Compound  Space group  Case  Functional  Remark  Result
the Σ13 (431)[-111] symmetric tilt grain boundary in CsCl-type RhAl  -  -  DFT (r2SCAN)  -  shortest Al-Al distance 2.68 Å; shortest Al-Rh distance 2.38 Å; shortest Rh-Rh distance 2.77 Å
asymmetric Σ3 (441)/(225)[1-10] tilt grain boundary in CsCl-type NiAl  -  -  DFT (r2SCAN)  a lower structure may exist  shortest Al-Al distance 2.60 Å; shortest Al-Ni distance 2.34 Å; shortest Ni-Ni distance 2.37 Å
Al  Fm-3m  in hydrostatic tension  DFT (r2SCAN)  -  shortest Al-Al distance (among the unstrained crystal's neighbours, at the highest stress) 3.16 Å; longest Al-Al distance (among the unstrained crystal's neighbours, at the highest stress) 3.16 Å